Computed values

When ScAg2Al (Fm-3m, cubic) is calculated with r2SCAN+rVV10, the theoretical density is 6.85 g/cm3, the E_compound − E_competing phases is -9 meV per atom, the cohesion energy is 3.90 eV/atom and the density of states at the Fermi level is 0.37 per eV per atom. When Er2MgNi2 (Cmmm) is calculated with PBEsol (remark: 4f levels left out), the calculated band gap is 0.0 eV. We ran r2SCAN on Ti4N5 (P-1) and found that its net magnetic moment μ is 0.0 μB/atom. When sodium hydrosulfide (P21/m, monoclinic) is calculated with HSE06, the calculated minimum direct energy gap is 4.49 eV. When BaMg2P2 (P-3m1, trigonal) is calculated with r2SCAN+rVV10, the theoretical density is 3.31 g/cm3, the E_compound − E_competing phases is -120 meV per atom and the cohesion energy is 3.72 eV/atom. We ran r2SCAN on a BaAgP(10-13) slab (P63/mmc, hexagonal) and found that its specific surface energy is 0.7 J m-2. We ran r2SCAN on sodium lutetium sulfide (R-3m, rhombohedral) and found that its modulus of rigidity (G) is 37 GPa and its Young modulus is 89 GPa. We ran r2SCAN on NiO/NiO/NiO/Ag(100) at −0.2% strain and found that its surface work function is 3.80 eV, its ordering energy is 133 meV, its in-plane stress of the film is 4.62 N/m and its work of separation W_sep is 0.984 J m-2.